DFT results

otherwise H-covered 4H-SiC(000-1), reaction CH3* + H* → CH2* + H2(g) (elimination from an adsorbed fragment; the group's H leaves with the other site's H) at two neighbouring top atoms (C-CH3 and C-H), 0.98 nm² cell | HSE06-D3(BJ)//r2SCAN+rVV10 (remark: its k-points omit Γ, so the gap may be too wide) | lowest unoccupied eigenvalue of the final-state slab (E_vac = 0, any gas-phase product removed) -2.80 eV